DFT (PBEsol) predicts that a neutral Li vacancy in LiCuAl2Se4 in I-42m (32-atom cell) (remark: doubtful) has a net spin moment of the cell of 0.308 μB and a largest spin moment on one atom of 0.051 μB.
r2SCAN+D3(BJ) gives Ag substituting for Hg in Cd5HgS4Se2 in P3m1 (1 in 4) (remark: doubtful) a net spin moment of the cell of 0.443 μB and a largest spin moment on one atom of 0.062 μB.
mBEEF predicts that Mn substituting for Cr in a sheet of CrI3 (1 in 8) has a net spin moment of the cell of 25 μB and a largest spin moment on one atom of 4.153 μB.
DFT (PBEsol) gives a neutral Na vacancy (site 2 of 2) in KNa<sub>2</sub>YI<sub>6</sub> in R3 (30-atom cell) a net spin moment of the cell of 0.996 μB and a largest spin moment on one atom of 0.067 μB.
DFT (PBEsol) gives a Co dopant on an In site in chalcopyrite CuInSe<sub>2</sub> in I-42d (1 in 10) a net spin moment of the cell of 1.948 μB and a largest spin moment on one atom of 1.755 μB.
r2SCAN+D3(BJ)-ATM predicts that a neutral Cd vacancy (V_Cd) (site 6 of 6) in Cd6SSeTe4 in No. 156 (36-atom host supercell) (remark: doubtful: the moment doesn't fit the electron count, so bands are partly filled on this k-mesh) has a net spin moment of the cell of 1.109 μB and a largest spin moment on one atom of 0.196 μB.
mBJ predicts that an Ag dopant on a Mo site in wolframite-type MgMoO<sub>4</sub> (25% Ag) has a net spin moment of the cell of 1 μB and a largest spin moment on one atom of 0.705 μB.
revTPSS predicts that a Re dopant on a Ta site in double perovskite Sr<sub>2</sub>AlTaO<sub>6</sub> in Fm-3m (1 in 4) has a net spin moment of the cell of 2 μB and a largest spin moment on one atom of 1.462 μB.
vdW-DF-C09 predicts that Cr substituting for Mn in KMnCO3F in P-6c2 (1 in 6) (remark: not the ground state) has a net spin moment of the cell of 29 μB and a largest spin moment on one atom of 4.561 μB.
r2SCAN+rVV10 predicts that neutral Nb on the La site in Ba<sub>2</sub>LaNbO<sub>6</sub> in P2<sub>1</sub>/c (40-atom cell) (remark: doubtful: the moment doesn't fit the electron count, so bands are partly filled on this k-mesh) has a net spin moment of the cell of 0.887 μB and a largest spin moment on one atom of 0.446 μB.
DFT (r2SCAN) predicts that a Bi dopant on a S site (site 2 of 10) in AgZn<sub>3</sub>InS<sub>5</sub> in P1 (1 in 20) has a net spin moment of the cell of 1 μB and a largest spin moment on one atom of 0.247 μB.
r2SCAN+rVV10 gives a neutral Zn vacancy (site 2 of 2) in MnZn<sub>2</sub>O<sub>3</sub> in Cc (36-atom cell) a net spin moment of the cell of 2 μB and a largest spin moment on one atom of 4.126 μB.
DFT (PBEsol) predicts that a K dopant on a La site in t-LaVO<sub>4</sub> (1 in 6) (remark: doubtful) has a net spin moment of the cell of 0.154 μB and a largest spin moment on one atom of 0.011 μB.
DFT (PBEsol) gives Sr substituting for Sc (site 1 of 3) in Sc3GaAl4N8 in Cm (1 in 6) a net spin moment of the cell of 1 μB and a largest spin moment on one atom of 0.388 μB.
r2SCAN+rVV10 gives a neutral Rh vacancy in AgRhGeS<sub>4</sub> in Imma (28-atom cell) (remark: doubtful: the moment doesn't fit the electron count, so bands are partly filled on this k-mesh) a net spin moment of the cell of 2.234 μB and a largest spin moment on one atom of 0.227 μB.
MS-B86bl gives a Br dopant on a S site in BSF in Amm2 (1 in 8) (remark: doubtful: the moment doesn't fit the electron count, so bands are partly filled on this k-mesh) a net spin moment of the cell of 0.596 μB and a largest spin moment on one atom of 0.089 μB.